Simulation summary

wurtzite GaN ((0001) biaxial strain, ε = +1.5%) was studied in GW (G0W0@PBE), where its calculated direct band gap equals 2.704 eV. Experiment gives unstrained GaN (2H, P63mc) a band gap of 3.4 eV. Within GGA-PBE, TaVN2 (space group P-6, No. 174) (under uniaxial strain of +0.75% in the [0001] direction) is found to have a mean transverse strain ε_trans of -0.131 %.